Simulation summary

DFT (PBEsol) predicts that Ta2AlC MAX phase (P63/mmc) (-3% biaxial strain in the (11-20) plane, other dimensions held) has a lowest optical-branch frequency at the BZ center (negative for an imaginary mode) of 72.24 1/cm.
DFT (PBEsol) predicts that In5AlP4Sb2 (P3m1) (+1.5% uniaxial strain along [1-100], other dimensions held) has an E(ε) − E(0) of 1.852 meV/atom and a uniaxial stress (+ tensile, − compressive) of 1.423 GPa.
DFT (PBEsol) gives SrPbMgO2ICl (#8) (on the lattice of SrPbCdO2ICl) (remark: without LO-TO splitting) a maximum zone-center phonon frequency (no LO-TO splitting) of 573 1/cm.
DFT (PBEsol) gives NaSrTlCl6 (#149) (remark: doubtful) a directionally averaged hole effective mass (harmonic mean) of 1.788 m₀.